DFT results

## reaction chd* → cyclo[CH₂CHCHCHCHCH]* + H* on Ir(111) precovered with 6.8 Cl per nm², 1.03 nm² cell, chd: 1,3-cyclohexadiene
RPBE//rev-vdW-DF2 results
remark: the barrier may be too high, as the path starts above the reactants' lowest state; the layer rearranges into a higher form than its reference, and a lower one may exist; any barrier to entering the layer is left out
ETS relative to the gas-phase reactant: 1.80 eV

## CH₃CH(CH₃)OH* dissociation to CH₃CH(CH₃)O* + H* on F/Rh(111) with 9.9 F atoms/nm², cell cross-section 1.01 nm^2
rev-vdW-DF2 results
remark: this method missed its lab check on clean surfaces' barriers; any barrier to entering the layer is left out
ETS relative to the gas-phase reactant: 0.15 eV